Q: What does DFT-PBE give for the (100) surface of Ru2NiAl3 (Cmmm) (6.2 Å film)?
A: The electronic density of states near the Fermi level (within about 0.2 eV) is 0.735 states/eV per atom.

Task: estimate the DFT (LDA) result for a (11-20) thin film of CoCu (approximately 7 Å thick).
Answer: electronic density of states near the Fermi level (within about 0.2 eV) 1.193 states/eV per atom, spin polarization around the Fermi energy -73.26 % and maximum local spin moment 1.715 μ_B

Q: What does DFT (r2SCAN) give for Zr3N4 (I-43d)?
A: The a is 7.632 Å.

Task: estimate the rSCAN result for AuHg3SO (#25) (remark: doubtful: it includes the strain energy of another functional's geometry).
Answer: energy relative to the composition-weighted average of AuHg3O2 and AuHg3S2 in their Pmma forms 14.44 meV per atom

Task: estimate the vdW-DF-C09 result for a neutral W vacancy (V_W) in ordered Ta0.5Nb0.5WS4 (#44) (24-atom supercell, elemental reference states) (remark: doubtful: it includes the strain energy of another functional's geometry).
Answer: formation enthalpy 5.93 eV

Task: estimate the DFT-PBE result for a Zn atom occupying a Ga lattice site (Zn_Ga) in ordered Ga0.5Al0.5N (#160) (1/7 substitution) (remark: doubtful: the moment doesn't fit the electron count, so bands are partly filled on this k-mesh).
Answer: total spin moment ms of the cell 0.561 μ_B and maximum local spin moment 0.073 μ_B

Q: What does HSE06@PBE give for a sheet of SnGeSe2 (P21/m) (1 layer)?
A: The calculated E_gap is 1.26 eV.

Q: What does MACE-MPA-0+D3(BJ) (machine-learned potential) give for a neutral Sc vacancy (V_Sc) (site 3 of 3) in ordered Sc0.6In0.2Al0.2N (#44) (30-atom supercell, elemental reference states)?
A: The formation enthalpy is 7.98 eV.

Q: What does DFT-PBEsol give for GaAlInP2As (#8)?
A: The incompressibility is 73 GPa.

Q: What does BLYP give for K2HgO2 (#139)?
A: The E_form is -1.30 eV atom⁻¹.

Task: estimate the DFT-PBEsol result for a (001) slab of MnTe2 (#205) (12.6 Å thick).
Answer: calculated E_gap 0.00 eV

Task: estimate the optB88-vdW result for a (010) slab of PtNiCu2 (#12) (6.6 Å thick) (remark: doubtful: it includes the strain energy of another functional's geometry).
Answer: surface formation energy 2.29 J m-2